Simulation summary

formula  system  method  remark  result
dangling bond of Ge3≡Ge• type near the Ge(001)/Al₂O₃ interface  0.6 Å into the Ge from interface 2, the lower (001) face of Ge against Al2O3, total charge +1, reaction: Ge-H + H in a bond of the channel → bare Ge + H2  r2SCAN  one path at one site in one model; an end point may not be fully relaxed; more than one step, with one saddle converged; not checked against measurements  transition-state energy ETS referenced to an isolated neutral DB, H₂(g) and a hole at the germanium valence band edge 1.40 eV
dangling bond of Ge3≡Ge• type near the Ge(001)/GeO₂ interface  1.5 Å into the Ge from interface 2, total charge +1, reaction: Ge-H + H in a bond of the channel → bare Ge + H2  r2SCAN  one path at one site in one model; not checked against measurements  transition-state energy ETS referenced to an isolated neutral DB, H₂(g) and a hole at the germanium valence band edge 1.46 eV; product-state energy referenced to the neutral dangling bond alone, gaseous H₂ and a hole at the valence band edge of Ge 0.71 eV